Simulation summary

## TaFeB in No. 189
r2SCAN results
shear modulus: 186 GPa
Young's modulus: 452 GPa

## Mg₅TeSe₄ in No. 119
diffusion Monte Carlo on cohesion (with LDA's fixed nodes, against r²SCAN+rVV10) results
correction by diffusion Monte Carlo to the cohesive energy: -0.14 eV per atom

## Nb₃Tc₂ in No. 123
r²SCAN+rVV10 results
net moment: 0.00 μB per atom

## EuAl in No. 59
r2SCAN results
net moment: 3.65 μB per atom

## RbSrCl3 in R-3, (0001) surface
r²SCAN+rVV10 results
ionization potential: 6.78 eV

## Tl₂NiMn₂O₆ in No. 148
HSE06 results
remark: the magnetic order is undecided
largest atomic moment: 2.66 μB
magnetisation: 0.24 T
lead of parallel spins over the best other order: -13 meV per magnetic atom

## NaMgSb in P4/nmm
diffusion Monte Carlo on cohesion (with LDA's fixed nodes, against r²SCAN) results
correction by diffusion Monte Carlo to the cohesive energy: -0.06 eV per atom

## Fe₄Al₃ in No. 1
r2SCAN results
volume: 12.7 Å³ per atom

## Ga₃SiCN₃ in No. 6
r2SCAN results
density: 5.48 g/cm³
energy above competing phases: 52 meV/atom
cohesive energy: 4.99 eV/atom

## Pt₇InSi₂ in No. 139
r2SCAN results
net moment: 0.00 μB per atom

## CaGeO3 wollastonite in P-1
G0W0@r²SCAN results
calculated excess of the least direct gap over the band gap by G0W0, before the exciton: 0.15 eV

## Ti₃WC₄ in No. 166
r2SCAN results
density: 7.67 g/cm³
energy above competing phases: 57 meV/atom
cohesive energy: 7.31 eV/atom
states at Fermi level: 0.23 per eV per atom